Formula; Case; Theory; Remark; BE(C 1s) relative to E_vac of the surface prior to adsorption (single-line experimental calibration) [eV]
α-cristobalite SiO₂(101) surface with 4.9 single silanol groups per nm²; "C atom (in C6H17N3Zr; bonded to 2 H, N and Zr) of the adsorbed product of the step O-Zr(NMe2)3* + O → O-Zr(NMe2)2(NMeCH2)* + OH (earlier: Zr(NMe2)4 binds at O-H and loses NMe2 as HNMe2), adsorbate coverage of 0.61 per nm²"; r²SCAN ΔSCF on r²SCAN+rVV10 geometries; "its lab check passed, but had no case like this; the product may have lower forms; less sure, as electrons probably drifted into a level that the hole pulls down"; 289.67